Computed values

Formula  Space group  experiment  Method  Remark  net spin moment [μB/atom]
Fe$_3$Pt  P4/mmm  Fe3Pt (Cu3Au type, Pm-3m): saturation moment per atom = 2.24 μB (0 K, ordered state)  r²SCAN  -  2.33
As$_2$Se  C2/m  -  rev-vdW-DF2  -  0.00
Mo$_3$Re$_3$Tc$_2$Zr$_4$  P4/mmm  -  r²SCAN  -  0.00
Mn2HF3  No. 164  -  r²SCAN+U  -  0.00
NaBi3S5  C2/c  -  r²SCAN+rVV10  -  0.00
Pd$_2$RbS$_3$  R$\bar{3}$m  -  r²SCAN+rVV10  -  0.00
Zn4ZrTi3N8  Cm  -  r²SCANh  -  0.00
GeRh$_3$Sn$_2$  P$\bar{6}$  -  r²SCAN  -  0.00
AlB2-type magnesium diboride  P6/mmm  -  r²SCAN  -  0.00
Nb$_3$O$_8$V$_3$  P2$_1$/m  -  r²SCAN+U  -  0.00
Zn3GeP2Se2  P-4m2  -  r²SCAN+rVV10  -  0.00
cubic perovskite CuO$_3$Sr  -  -  r²SCAN  the magnetic order is undecided  0.07